compound; space group; method; result
iodosyl trifluoride; P2₁2₁2₁, orthorhombic; HSE06+D3; "highest vibration at Γ, without the longitudinal shift, in HSE06 880 cm⁻¹; share of the strongest infrared line in the strength of all, in HSE06 24 %; strength of the strongest infrared line in HSE06 496 km/mol per formula unit; strength per volume of all the infrared lines in HSE06 26.62 km/mol per Å³; frequency of the strongest infrared line in HSE06 501 cm⁻¹"
AgCu₂PS₄; I4̄, tetragonal; HSE06; "highest vibration at Γ, without the longitudinal shift, in HSE06 506 cm⁻¹; strength of the strongest infrared line in HSE06 1177 km/mol per formula unit; strength per volume of all the infrared lines in HSE06 13.43 km/mol per Å³; share of the strongest infrared line in the strength of all, in HSE06 58 %; frequency of the strongest infrared line in HSE06 496 cm⁻¹"
Ag2CuAsS4; I-4; HSE06; "highest vibration at Γ, without the longitudinal shift, in HSE06 383 cm⁻¹; strength of the strongest infrared line in HSE06 587 km/mol per formula unit; strength per volume of all the infrared lines in HSE06 8.19 km/mol per Å³; share of the strongest infrared line in the strength of all, in HSE06 42 %; frequency of the strongest infrared line in HSE06 382 cm⁻¹"
Sr2CuF6; Cmce; HSE06; "highest vibration at Γ, without the longitudinal shift, in HSE06 507 cm⁻¹; strength of the strongest infrared line in HSE06 291 km/mol per formula unit; strength per volume of all the infrared lines in HSE06 13.42 km/mol per Å³; share of the strongest infrared line in the strength of all, in HSE06 16 %"